1. NaTl-type LiZn(111) surface, 10.5 Å film: DFT (PBEsol) specific surface energy 0.74 J m⁻²
2. palladium tetrafluoride(100) surface (I41md), 6.6 Å film: DFT (PBEsol) specific surface energy 0.61 J m⁻²
3. AuTlSe2(100) surface (I-4m2), 9.1 Å film: r2SCAN meta-GGA (remark: doubtful: the cells may differ in a second way, such as a distortion that only some of them made, so their differences needn't come from the stated change) specific surface energy 0.01 J m⁻²
4. Sn2SSe(11-20) surface (R-3m), 8.3 Å film: MACE-MPA-0 (machine-learned potential) specific surface energy 0.10 J m⁻²
5. HfMoN2(11-20) surface (P-6m2), 8.9 Å film: DFT (PBEsol) specific surface energy 1.69 J m⁻²
6. rutile VO2 (P42/mnm), (100) surface, 4.6 Å film: DFT-LDA (remark: doubtful: it includes the strain energy of another functional's geometry) specific surface energy 1.09 J m⁻²
7. AlN (Fm-3m), (110) surface, 4.3 Å film: BLYP (remark: doubtful: it includes the strain energy of another functional's geometry) specific surface energy 2.93 J m⁻²
8. K4PtPd (R-3m), (11-20) surface, 10.7 Å film: vdW-DF (remark: doubtful: it includes the strain energy of another functional's geometry) specific surface energy 0.35 J m⁻²
9. BaAl4(100) surface (I4/mmm), 6.8 Å film: DFT (PBEsol) specific surface energy 0.93 J m⁻²
10. 2H-ScCuO2(11-20) surface (P63/mmc), 6.4 Å film: DFT (PBE) (remark: doubtful: it includes the strain energy of another functional's geometry) specific surface energy 0.96 J m⁻²
11. GeSiAs2O(010) surface (Cc), 12.7 Å film: DFT (PBEsol) specific surface energy 0.40 J m⁻²
12. corundum-type titanium(III) oxide(0001) surface, 9.3 Å film: MACE-MPA-0 (machine-learned potential) specific surface energy 1.19 J m⁻²
13. Ni3Te2 (P21/m), (010) surface, 5.7 Å film: DFT-LDA (remark: doubtful: it includes the strain energy of another functional's geometry) specific surface energy 0.99 J m⁻²
14. TaTi(110) surface (Pm-3m), 4.6 Å film: DFT (PBE) specific surface energy 1.90 J m⁻²
15. MgCdS2(11-20) surface (P3m1), 6.2 Å film: PET-OMAD-S (machine-learned potential) specific surface energy 0.50 J m⁻²
16. TiCo2Al (P4/mmm), (110) surface, 6.2 Å film: DFT (PBE) specific surface energy 1.89 J m⁻²
17. FeB-type titanium monosilicide(100) surface (Pnma), 16.3 Å film: r2SCAN meta-GGA (remark: doubtful: it includes the strain energy of another functional's geometry) specific surface energy 2.44 J m⁻²
18. Ce2O3 (P-3m1), (0001) surface, 17.8 Å film: PET-OMat-S (machine-learned potential) specific surface energy 0.63 J m⁻²
19. CoNi3(0001) surface (P63/mmc), 6.0 Å film: SevenNet-l3i5 (machine-learned potential) specific surface energy 2.16 J m⁻²
20. AuAlTe2(11-20) surface (P3m1), 4.4 Å film: r2SCAN meta-GGA (remark: doubtful: it includes the strain energy of another functional's geometry) specific surface energy 0.00 J m⁻²
21. BiPd(11-20) surface (P63/mmc), 4.3 Å film: PET-MAD-S 1.6 (machine-learned potential) specific surface energy 0.64 J m⁻²
22. orthorhombic zinc germanium nitride(100) surface (Pna21), 13.6 Å film: MACE-MPA-0 (machine-learned potential) specific surface energy 1.51 J m⁻²
23. Nb2AsP(010) surface (Imm2), 6.8 Å film: RPBE (remark: doubtful: it includes the strain energy of another functional's geometry) specific surface energy 2.20 J m⁻²
24. C49-titanium disilicide(001) surface, 3.6 Å film: SevenNet-l3i5 (machine-learned potential) specific surface energy 1.84 J m⁻²